First-principles data

reaction Ru(cymene)(chd)* → Ru(chd)* + cymene* on Ru(10-15), chd: 1,3-cyclohexadiene, cymene: p-cymene by harmonic transition-state theory on rev-vdW-DF2 (remark: this method missed its lab check on barriers; the barrier may be far too high, as the path may not begin at the reactant's lowest pose) -> log10 of the forward rate constant in s⁻¹ (200 °C) 2.6, log10 of the forward rate constant in s⁻¹ (300 °C) 4.4, log10 of the forward rate constant in s⁻¹ (400 °C) 5.6, log10 of the backward rate constant in s⁻¹ (300 °C, per site at unit coverages) -0.6, log10 of the reaction probability per collision from the gas (300 °C) 0.0
reaction Mo((CH3)3CN)2(N(CH3)2)2* → Mo((CH3)3CN)(N(CH3)2)2* + (CH3)3CN* on Mo/N-terminated β-Mo2N(001) by harmonic transition-state theory on rev-vdW-DF2 (remark: this method missed its lab check on barriers; the program warned about an electronic state) -> log10 of the forward rate constant in s⁻¹ (200 °C) 0.0, log10 of the forward rate constant in s⁻¹ (300 °C) 2.3, log10 of the forward rate constant in s⁻¹ (400 °C) 4.0, log10 of the backward rate constant in s⁻¹ (300 °C, per site at unit coverages) -0.2, log10 of the reaction probability per collision from the gas (300 °C) 0.0
opening of the surface-bound cyclo[BBB] ring into an adsorbed BBB chain on the (211) face of iridium by harmonic transition-state theory on rev-vdW-DF2 (remark: this method missed its lab check on barriers; no saddle, as the path falls straight to the products) -> log10 of the forward rate constant in s⁻¹ (200 °C) 12.9, log10 of the forward rate constant in s⁻¹ (300 °C) 12.9, log10 of the forward rate constant in s⁻¹ (400 °C) 12.8, log10 of the backward rate constant in s⁻¹ (300 °C) 6.9
MoO2Cl2* + Si* -> MoO2Cl* + SiCl* on Mo (321) by harmonic transition-state theory on r²SCAN+rVV10//rev-vdW-DF2 (remark: the same calculation in rev-vdW-DF2 missed its lab check on barriers) -> log10 of the forward rate constant in s⁻¹ (200 °C, per site at unit coverages) 0.8, log10 of the forward rate constant in s⁻¹ (300 °C, per site at unit coverages) 3.0, log10 of the forward rate constant in s⁻¹ (400 °C, per site at unit coverages) 4.5, log10 of the backward rate constant in s⁻¹ (300 °C, per site at unit coverages) 9.7
CCCCC* → CCCC* + C* on Al/Sc-terminated Al3Sc(111) by harmonic transition-state theory on rev-vdW-DF2 (remark: this method missed its lab check on barriers) -> log10 of the forward rate constant in s⁻¹ (200 °C) -2.3, log10 of the forward rate constant in s⁻¹ (300 °C) 0.4, log10 of the forward rate constant in s⁻¹ (400 °C) 2.3
Cp_ad → CHCHCHCHCH_ad reaction on the (111) face of Rh by harmonic transition-state theory on RPBE//rev-vdW-DF2 -> log10 of the forward rate constant in s⁻¹ (200 °C) 0.6, log10 of the forward rate constant in s⁻¹ (300 °C) 2.8, log10 of the forward rate constant in s⁻¹ (400 °C) 4.3, log10 of the backward rate constant in s⁻¹ (300 °C) 6.4
the reaction Ti(N(CH3)2)2Cl* + AlH3Cl* → TiH(N(CH3)2)2Cl* + AlH2Cl* on Al-terminated Al3Ti(110) by harmonic transition-state theory on RPBE//rev-vdW-DF2 -> log10 of the forward rate constant in s⁻¹ (200 °C, per site at unit coverages) 7.3, log10 of the forward rate constant in s⁻¹ (300 °C, per site at unit coverages) 8.3, log10 of the forward rate constant in s⁻¹ (400 °C, per site at unit coverages) 8.9, log10 of the backward rate constant in s⁻¹ (300 °C, per site at unit coverages) 6.9
loss of one Br atom from adsorbed SiBrI2 to the surface, forming SiI2* and Br*, on Si-terminated MoSi2(112) in the tetragonal phase by harmonic transition-state theory on RPBE//rev-vdW-DF2 (remark: the surface itself rearranges) -> log10 of the forward rate constant in s⁻¹ (200 °C) 7.7, log10 of the forward rate constant in s⁻¹ (300 °C) 8.6, log10 of the forward rate constant in s⁻¹ (400 °C) 9.2
elementary step Al(CH3)3* + * → Al(CH3)2* + CH3* on W(110) by harmonic transition-state theory on r²SCAN+rVV10//rev-vdW-DF2 (remark: the same calculation in rev-vdW-DF2 missed its lab check on barriers; the saddle is mainly another motion than the bond's breaking) -> log10 of the forward rate constant in s⁻¹ (200 °C) 11.9, log10 of the forward rate constant in s⁻¹ (300 °C) 12.2, log10 of the forward rate constant in s⁻¹ (400 °C) 12.3, log10 of the backward rate constant in s⁻¹ (300 °C, per site at unit coverages) 4.9, log10 of the reaction probability per collision from the gas (300 °C) 0.0
CH2CN(a) → CHCN(a) + H(a) on the Si-terminated (111) face of CoSi2 by harmonic transition-state theory on r²SCAN+rVV10//rev-vdW-DF2 (remark: the same calculation in rev-vdW-DF2 missed its lab check on barriers) -> log10 of the forward rate constant in s⁻¹ (200 °C) 3.0, log10 of the forward rate constant in s⁻¹ (300 °C) 5.0, log10 of the forward rate constant in s⁻¹ (400 °C) 6.4, log10 of the backward rate constant in s⁻¹ (300 °C, per site at unit coverages) 4.5
elementary step COOH* + * → CO* + OH* on Co(0001) by harmonic transition-state theory on rev-vdW-DF2 (remark: this method missed its lab check on barriers; the saddle is mainly another motion than the bond's breaking) -> log10 of the forward rate constant in s⁻¹ (200 °C) 9.4, log10 of the forward rate constant in s⁻¹ (300 °C) 10.1, log10 of the forward rate constant in s⁻¹ (400 °C) 10.5, log10 of the backward rate constant in s⁻¹ (300 °C, per site at unit coverages) -0.1
reaction Ir(CH3C(O)CHC(CH2)O)(acac)* → Ir(acac)* + CH3C(O)CHC(CH2)O* on Al/Ir-terminated IrAl(110), acac: acetylacetonate by harmonic transition-state theory on RPBE//rev-vdW-DF2 (remark: the barrier may be far too high, as the path may not begin at the reactant's lowest pose; DFT didn't follow the whole path) -> log10 of the forward rate constant in s⁻¹ (200 °C) -4.6, log10 of the forward rate constant in s⁻¹ (300 °C) -1.5, log10 of the forward rate constant in s⁻¹ (400 °C) 0.7, log10 of the backward rate constant in s⁻¹ (300 °C, per site at unit coverages) 0.6